Q: What does r2SCAN give for L21 Cu2HfAl?
A: The bulk resistivity at room temperature is 13 uOhm cm.

Task: estimate the r2SCAN result for YCuAl (space group #189).
Answer: bulk resistivity at room temperature 32 uOhm cm

Task: estimate the r2SCAN result for CaBe13 (space group #226).
Answer: bulk resistivity at room temperature 16 uOhm cm

Task: estimate the r2SCAN result for Hf5MnZn4 (space group P4/mmm).
Answer: bulk resistivity at room temperature 32 uOhm cm

Q: What does r2SCAN give for SrPt3P (space group P4/nmm)?
A: The bulk resistivity at room temperature is 180 uOhm cm.

Q: What does PBEsol with spin–orbit coupling give for CuAl2-type Ta2Ni (space group #140)?
A: The bulk resistivity at room temperature is 53 uOhm cm.

Q: What does PBEsol give for MnAuSn (space group #216)?
A: The bulk resistivity at room temperature is 11 uOhm cm.

Task: estimate the r2SCAN result for Ba2PtIrN2 (space group Pmmm).
Answer: bulk resistivity at room temperature 5 uOhm cm